Task: estimate the r²SCAN result for Sc<sub>2</sub>GeS<sub>5</sub>(011) in Imm2, #44.
Answer: γ<sub>surf</sub> 0.27 J m⁻²

Q: What does r²SCAN give for hcp cobalt metal(0001)?
A: The γ<sub>surf</sub> is 2.18 J m⁻².
Experimentally, Co (β (HCP), P63/mmc) has a mean surface energy of 2.1 J/m².

Task: estimate the r2SCAN+rVV10 result for the (101) surface of chalcopyrite GaAlAs2 in I-42d.
Answer: γ<sub>surf</sub> 1.17 J m⁻²

Task: estimate the r2SCAN+U result for the (0001) surface of NaGaMo3O8 in P63mc (remark: may be polar).
Answer: γ<sub>surf</sub> 0.84 J m⁻²

Q: What does r²SCAN give for HfWRe<sub>2</sub>N<sub>6</sub>(113) in Cmcm, #63 (remark: may be polar)?
A: The γ<sub>surf</sub> is 2.48 J m⁻².

Task: estimate the r²SCAN result for CuAl<sub>2</sub>Si<sub>2</sub>As<sub>5</sub>(432) in P1, #1.
Answer: γ<sub>surf</sub> 0.83 J m⁻²

Task: estimate the r²SCAN result for the (10-17) surface of Pb3Ta4O13 in R3m.
Answer: γ<sub>surf</sub> 1.11 J m⁻²

Task: estimate the r2SCAN+rVV10 result for a (021)-oriented surface of uzonite (tetraarsenic pentasulfide).
Answer: γ<sub>surf</sub> 0.20 J m⁻²